According to DFT (r2SCAN), (001) cleavage of ZrO2 (No. 137) (tetragonal form) (remark: this method missed its lab check; leaves out plastic flow and lattice trapping) has a mode I Griffith fracture toughness of 0.68 MPa m^0.5.
At the r²SCAN on HSE06 geometries level, Bi on Si's site in beta-Si3N4 (P63/m) (charge 0, spin 1/2, about Cs symmetry, nucleus: N with 2 Si at 1.67 to 1.69 Å and 1 Bi at 2.11 Å, with the most spin, mean of 2 alike) (remark: this charge is never the stable one; in a test radical the isotropic part was over 25% off the all-electron value) shows an a_iso(¹⁴N) of 60.7 MHz and a dipolar hyperfine coupling T of ¹⁴N (A∥ = A_iso + 2T) of 12.1 MHz.
At the PBEsol + Landauer transport level, the Cu-doped Σ3 (112)[1-10] symmetric tilt grain boundary of fcc Rh (occupying Rh lattice sites, 2.83 solutes per nm²) (remark: the same calculation in r2SCAN missed its lab check on pure metals' clean boundaries; may not be converged) shows a Δγ_GB (specific resistance change from the clean GB) of 0.072 fΩ m², an AR of 0.457 fΩ m², an average probability of electron reflection of 51.3 % and a Landauer conductance per unit area of 1.122 ×10¹⁵ S/m².
According to HSE06 on r²SCAN geometries, an O atom (bonded to 1 In and 2 Ga; to 1 In and 3 Ga without the defect; 2.82 Å from the defect) at interstitial H (charge -1; as a hydroxyl; nearest metals Ga at 2.4 Å, Ga at 2.5 Å, Ga at 2.8 Å, In at 2.9 Å and In at 3.2 Å) in amorphous In-Ga oxide (In:Ga = 1:2) (remark: such values missed their lab check; a learned potential made the glass; metals trap two of the electrons, and in HSE06 such forms are almost never as stable as charge +1; includes a lasting rearrangement of the glass) has a ¹⁷O quadrupolar coupling constant C_Q of 4.23 MHz.
According to rev-vdW-DF2, AlH3(N(CH3)3) adsorbed on NiAl(110) terminated by both Al and Ni, precovered with 2.1 PF3 per square nanometre (periodic surface cell of 0.94 square nanometres) has a shortest Al–Ni bond length between adsorbate and surface of 2.44 Å, a shortest bond from adsorbate Al to surface Al of 2.87 Å, a shortest H–Ni bond length between adsorbate and surface of 1.55 Å, an aluminum–nitrogen bond length in the adsorbate of 2.08 Å, a carbon–nitrogen bond length in the adsorbate of 1.49 Å and a longest Al–H bond in the adsorbed species of 1.84 Å.
According to HSE06 on r²SCAN geometries, an O atom (bonded to 3 Ga and 1 Zn at 1.86 to 2.29 Å) in a-InGaZnO (In:Ga:Zn = 1:3:6) (non-defective cell, melt-quench realization 5) (remark: such values missed their lab check; a learned potential made the glass) has a ¹⁷O quadrupolar coupling constant C_Q of 2.91 MHz.
At the DFT (r2SCAN) level, an As vacancy with added H near the interface of Al2O3 on Ga-terminated GaAs(001) (1.7 Å into the GaAs from interface 1, the upper cation-terminated (001) face of GaAs against Al2O3) (remark: one site in one model; includes a wider rearrangement of the stack; the passivant doesn't stay bonded at the defect; its depth differs with its charge; not checked against measurements) shows an E_b(H) at constant q = +3 (vs. free H atom, E_b > 0 means bound) of 1.60 eV, an E_b(H) at constant q = +2 (vs. free H atom, E_b > 0 means bound) of 3.46 eV, an E_b(H) at constant q = +1 (vs. free H atom, E_b > 0 means bound) of 2.45 eV, an E_b(H) at constant q = 0 (vs. free H atom, E_b > 0 means bound) of 3.10 eV, an energy released on binding a free H atom when E_F lies at the top of the GaAs valence band of 2.64 eV and a H binding energy E_b (free-atom reference, positive if bound, E_F at GaAs midgap) of 2.88 eV.
According to hybrid DFT (HSE06), a phosphorus substitutional on oxygen in wurtzite ZnO (total spin moment of 0 μB in the +7 charge state and 1 μB in the +6 charge state) (remark: it has rearranged away from the named sites; the same atoms are lower as another defect; an unsure charge correction; one vibration describes it poorly; such barriers missed their lab check, and real ones can be far lower) has a classical thermal barrier for hole capture from the 1D configuration-coordinate model, starting charge state +6 of 0.37 eV.
At the DFT-PBEsol level, randomly distributed C interstitials in CoSi2 (No. 225) (5.8 defects per 100 lattice sites, starting position selected by DFT screening) (remark: the interstitials may not be on their most stable site) shows a closest C···C contact of 2.73 Å, a shortest C–Co distance of 1.80 Å, a shortest C–Si distance of 1.75 Å, a closest Co···Co contact of 3.57 Å, a shortest Co–Si distance of 2.14 Å and a closest Si···Si contact of 2.33 Å.
At the r²SCAN+rVV10 level, the reaction O-H* + Ti(OtBu)4 → O-Ti(OtBu)3* + tBuOH (first ligand exchange) on anatase TiO2(001) ALD starting surface with 4.7 terminal hydroxyls (OH) per nm² (1.28 nm² simulation cell) shows a bond distance of the new Ti-O bond in the product state of 1.89 Å.
At the r²SCAN molecular dynamics level, one impact of a neutral 25 eV He atom on pristine W(100) (target at 0 K, bombarded at normal incidence, line of incidence 0.55 Å from W in the surface plane and 1.49 Å from W 1.5 Å beneath it, depth zero at the highest host atom, negative on the vacuum side) (remark: one trajectory, not a mean) shows a slab KE at t = 13.1 fs of 1.23 eV, a slab KE at t = 17.1 fs of 1.23 eV, a slab KE at t = 22.9 fs of 1.17 eV, a slab KE at t = 28.7 fs of 1.07 eV, a slab KE at t = 32.5 fs of 0.99 eV and a slab KE at t = 72.9 fs of 0.34 eV.
At the LDA on r²SCAN+rVV10 geometries level, interstitial H⁺ attached to O at the 180° domain wall on (110) in tetragonal-phase PbTiO3 (a and b locked to those of SrTiO3, defect with q = +1 at (0.5, 0.5, 0) (non-polar parent cell, fractional), A_wall = 91 Å² per defect) (remark: not checked against measurements; may not be converged with the cell's length) shows a DW migration barrier, defect-free, same wall area of 0.373 eV.
At the optB86b-vdW on r²SCAN geometries level, K impurity in Ti5Si3 (No. 193) (chemical potentials bounded by the elemental phases or spontaneous vacancy formation, competing compounds not considered) (remark: the same calculation in r2SCAN missed its lab check) shows an equilibrium activation energy Q for diffusion via Ti vacancies in the Ti-rich limit, measured from its lowest-energy site of 5.16 eV and a Si-rich equilibrium activation enthalpy of diffusion via V_Ti, with its most stable site as the zero of energy of 3.92 eV.
At the DFT (r2SCAN) level, Pca2₁ Hf0.5Zr0.5O2 with 12.5% Sc on cation sites, compensated by vacancies on 3.12% of O sites ((001) film with ε_xx = ε_yy = +2% in the film plane, one Hf14Zr14Sc4O62 SQS supercell, homogeneous reversal via space group Pbcm, O atoms traversing the cation planes) (remark: not checked against measurements) shows a ΔE between final and initial polarization states, E_final − E_initial, with dopants kept on their original sites of 10.8 meV per formula unit and a P_s along c (ΔP/2) of 77.1 μC/cm².
According to PBEsol on r²SCAN geometries, Pt on Ir's site in IrAl (Pm-3m) (remark: not checked against measurements) has a heat of solution of platinum (references: bulk Pt and bulk Ir) of 0.41 eV.
At the DD-PBE0 on HSE06 geometries level, the complex formed by an aluminum substitutional on silicon and a boron substitutional on carbon in 4H-SiC (No. 186) (4H polytype, charge +1, spin 1/2, on the hexagonal site of Si and the quasi-cubic site of C, about Cs symmetry, nucleus: Si with 4 C at 1.88 to 1.89 Å, 4.74 Å from the atom with the most spin, mean of 2 alike) (remark: this charge is never the stable one; probably depends on the cell's size) shows a spin density integrated over the atom's Voronoi cell of 0.007 electrons.
At the level of a mean-field microkinetic model on optB88-vdW//rev-vdW-DF2 (worse than guessing on published processes), thermal ALD of Ir on Ir(100) from Ir(CH2CHCH2)3, then NH3 (doses: 10 Pa for 2 s then 100 Pa for 10 s, with 5 s purges) (remark: this model missed its lab check; the model has no sink for the precursor's carbon, so any that stays limits growth; saturation is unsure, as dense layers rebuild the surface; self-limited growth) shows a net number of Ir atoms deposited per unit area per cycle at 400 °C of 0.59 atoms/nm².
According to DFT (r2SCAN), a Ga atom (neighbours O at 1.85, 1.89, 1.94 and 2.00 Å; H at 1.63 Å; nearest metal Ga at 3.09 Å; 1.63 Å from the defect) at interstitial H (charge -1; as H on metal; nearest metals Ga at 1.6 Å, Zn at 1.8 Å, Ga at 2.8 Å, Ga at 2.9 Å and Ga at 3.0 Å) in a-InGaZnO (In:Ga:Zn = 1:4:1) (remark: not checked against measurements; a learned potential made the glass; usually not the lowest form at this charge; without the cell's charged background, about 0.2 eV higher per unit of positive charge; with the core hole its sign may differ) has an initial-state Ga 1s core-level binding energy shift relative to the Ga average in the defect-free film of -0.74 eV and an initial-state Ga 1s core-level binding energy shift relative to the same atom in the defect-free structure of -0.62 eV.
According to LAK with a full core hole on r²SCAN geometries, an O atom (neighbours Zn at 1.92 Å (which has 4 O), Zn at 2.01 Å (5 O), In at 2.03 Å (6 O), In at 2.54 Å (5 O)) in a-InGaZnO (In:Ga:Zn = 2:1:3) (pristine, quenched model 4, 1 eV broadening, energies calibrated against the measured ZnO peak) (remark: not checked against measurements; a learned potential made the glass) has an O K-edge XAS peak cross-section (1st of 3 peaks) of 0.93 Mb, a maximum cross-section σ_max of O K-edge absorption peak 2 of 3 of 0.81 Mb and an O K-edge NEXAFS cross section at the 3rd of 3 maxima of 0.48 Mb.
At the ωB97M-V//ωB97X-D3(BJ) level, the gas-phase oxidative addition Ru(C2H5)Cp(CO) + PH3 → RuH(C2H5)(PH2)Cp(CO) shows a transmission coefficient κ (Eckart tunneling, highest TS, 100 °C) of 1.3, a transmission coefficient κ (Eckart tunneling, highest TS, 200 °C) of 1.2, a transmission coefficient κ (Eckart tunneling, highest TS, 300 °C) of 1.1 and a transmission coefficient κ (Eckart tunneling, highest TS, 400 °C) of 1.1.
At the hybrid DFT (HSE06) level, t-phase HfO2 (P42/nmc) doped with 3.12% Al (cation-site basis) and 1.56% H (anion-site basis) (fully relaxed, single Hf31AlO63H SQS) (remark: the same calculation in r2SCAN+rVV10 missed its lab check; the tetragonal cell is distorted, and is tetragonal only on average) shows an ε_r^S (static, mean) of 26.8, a smallest principal static relative permittivity, strain-clamped of 17.4, an intermediate principal static dielectric constant at constant strain of 29.6 and a largest principal static dielectric constant at fixed strain of 33.4.
According to r²SCAN on HSE06 geometries, a molybdenum substitutional on gallium in β-Ga2O3 (No. 12) (charge 0, spin 3/2, on the Ga site with 6 O at a mean 2.00 Å, about Cs symmetry, nucleus: Ga with 4 O at 1.82 to 1.86 Å, 3.37 Å from the atom with the most spin, mean of 2 alike) has an e²qQ/h for ⁶⁹Ga of 14.1 MHz and a spin density integrated over the atom's Voronoi cell of 0.006 electrons.
According to DFT (r2SCAN), an O atom (bonded to 3 In; 2.98 Å from the defect) at an O vacancy holding two H (charge +2; as one H on metal and a hydroxyl; the missing O was bonded to 4 In; nearest metals In at 2.1 Å, In at 2.5 Å, In at 2.6 Å, In at 3.1 Å and In at 3.7 Å) in a-InGaZnO (In:Ga:Zn = 3:1:1) (remark: such values missed their lab check; a learned potential made the glass) has a ¹⁷O quadrupolar coupling constant C_Q of 5.50 MHz and an EFG tensor asymmetry of 0.51.
At the DFT (r2SCAN) level, a Zn atom (bonded to 4 O; 2.74 Å from the defect) at interstitial H (charge +1; as a hydroxyl; nearest metals Zn at 2.4 Å, Zn at 2.4 Å, Zn at 2.7 Å, In at 2.8 Å and Ga at 2.9 Å) in low-density a-InGaZnO4 model with ρ = 5.24 g·cm⁻³ (remark: not checked against measurements; a learned potential made the glass; includes a lasting rearrangement of the glass; without the cell's charged background, about 0.2 eV higher per unit of positive charge; with the core hole its sign may differ) shows an initial-state Zn 1s core-level binding energy shift relative to the Zn average in the defect-free film of -0.46 eV and an initial-state Zn 1s core-level binding energy shift relative to the same atom in the defect-free structure of -0.38 eV.
At the hybrid DFT (HSE06) level, nitrogen vacancy near the interface of (0001)-oriented GaN with Al2SiO5 (d = 3.5 Å from interface 2 into GaN, (000-1) N-face of GaN abutting Al2SiO5, NN: 4 Ga) (remark: one site in one model) shows a net spin polarization N↑ − N↓ in charge state +3 of 0.00 μ_B and a R_min(Ga-Ga) across the vacancy (charge +3) of 3.62 Å.
At the optB88-vdW on rev-vdW-DF2 geometries level, an ordered monolayer of the amine C8H19N (R-NH2 → RNH2*, R = octyl) on clean palladium (111) surface (grafting density 4.36 molecules/nm², 2 per simulation cell) (remark: not checked against measurements; r2SCAN+rVV10's magnetism here may be an artefact; noisy by about 0.05 eV) shows a bare-substrate work function of 5.57 eV.
At the rev-vdW-DF2 level, Mo in place of one N atom 0.8 Å below the N-terminated ε-TaN(10-11) surface (Mo relaxes off the site) (remark: this method missed its lab check on pure metals; reference state: metastable, as a structure with a displaced host atom lies over 1 eV lower) shows a segregation energy relative to the equivalent site 4.8 Å below the surface (negative if this site is favored) of -6.02 eV.
At the G0W0@ωB97X-D3(BJ)//ωB97X-D3(BJ) level, gaseous Si(NMe2)2(OMe) (name: bis(dimethylamido)(methoxo)silicon) (remark: not checked against measurements) shows a binding energy of occupied level 7 counted down from the HOMO, degenerate levels counted once of 11.7 eV, a binding energy of occupied level 8 counted down from the HOMO, degenerate levels counted once of 12.3 eV, a binding energy of occupied level 9 counted down from the HOMO, degenerate levels counted once of 13.1 eV, a binding energy of occupied level 10 counted down from the HOMO, degenerate levels counted once of 13.4 eV, a binding energy of occupied level 11 counted down from the HOMO, degenerate levels counted once of 13.8 eV and a binding energy of occupied level 12 counted down from the HOMO, degenerate levels counted once of 14.7 eV.
According to HISS, the complex formed by a gallium monovacancy and fluorine in an interstitial position in wurtzite GaN (No. 186) (total spin moment of 0 μB in the -2 charge state and 1 μB in the -3 charge state) (remark: one charge is never the lowest (negative U)) has a mass-weighted structural difference ΔQ = (Σ m_i ΔR_i²)^½ between charge states -2 and -3 of 6.53 amu^½ Å and a max. atomic displacement, -2/-3 of 1.29 Å.
According to r²SCAN+rVV10, SiMe3(NMe2) adsorbed on diamond(111), with one H on each top C atom (coverage 1.14 per nm², intact) (remark: not checked against measurements) has an adsorption energy E_ads (negative = exothermic) of -0.51 eV.
At the r²SCAN+rVV10 level, the reaction O-H* + Ta(OMe)5 → O-Ta(OMe)4* + MeOH (first ligand exchange) on (101)-oriented alpha-cristobalite SiO2 with a silanol number of 4.9 OH/nm2 (all single silanols) (computational cell spanning 1.63 nm^2) shows a TS bond length of the new H-O bond of 1.21 Å, a TS bond length of the new Ta-O bond of 2.24 Å, a TS bond length of the scissile O-H bond of 1.18 Å and a TS bond length of the scissile Ta-O bond of 2.11 Å.
According to DFT (r2SCAN), the substitutional Zr-S pair (both on Cu sites) in Cu (No. 225) (108 atoms in the defect-free supercell) (remark: this method missed its lab check on indium's pairs in Cu and Ag) has a binding energy of the lowest-energy configuration found (positive = attractive) of 0.501 eV.